First-principles data

Calculations on BeGeN2 in Pna21 with r²SCAN, for one domain at 0 K yield an absolute value of the piezoelectric charge constant d<sub>33</sub> along the c axis of 0.7 pC/N.